r²SCAN+rVV10 predicts that VTi4 (I4/m) has an energy of formation of 0.10 eV/atom.
GGA-PBEsol predicts that ordered GeS0.8Te0.2 (I-4m2) has an energy of formation of -0.02 eV/atom.
PET-OMAD-S (machine-learned potential) predicts that WPt (P4/nmm) has an energy of formation of -0.18 eV/atom.
In experiments on BaSiO3 (orthorhombic, P212121), the formation enthalpy is -1608 kJ/mol. HSE gives cubic perovskite BaSiO3 an energy of formation of -2.56 eV/atom.